DFT results

## MoN (P6₃/mmc), Nb-on-Mo substitution (site 1 of 2), doped at 1 in 16, biaxially strained by -0.8% in the (0001) plane
r²SCAN results
N(E) within ~0.4 eV of E_F: 0.348 states/eV per atom

## Na₂Re₂AsP (P4mm), neutral vacancy on the Re sublattice, +3% biaxial strain in the (001) plane, 24-atom supercell
optB88-vdW results
N(E) within ~0.4 eV of E_F: 0.541 states/eV per atom